DFT results

[PBE] NaSnTe₂ in R3̄m: magnetic moment = 0.00 Bohr magnetons per atom